ZrTiTe4 in P2/m (-2.4% biaxial strain in the (100) plane) was studied in r²SCAN+rVV10 (remark: doubtful: the average over energy may be far from the value at the Fermi level itself, and can even change the other way), where its density of states within about 0.2 eV of the Fermi level equals 0.313 states/eV per atom.
MgRh5P in P4/mmm (on the lattice of MgPt5P) was studied in DFT (r2SCAN), where its density of states within about 0.2 eV of the Fermi level equals 0.976 states/eV per atom.
antifluorite Mg$_2$C (biaxial ε$_∥$ = -2.25%, (001) plane) was studied in optB88-vdW, where its hole mass (harmonic mean over directions) equals 0.665 m_e.
Be2 Hg2 Mg1 S5 in I$\bar{4}$m2 was studied in DFT-PBEsol, where its hole mass (harmonic mean over directions) equals 0.418 m_e, its shear modulus (Hill average) equals 24.45 GPa, its Young's modulus (Hill average) equals 65.89 GPa, its elastic constant C11 equals 109.7 GPa and its elastic constant C12 equals 37.69 GPa.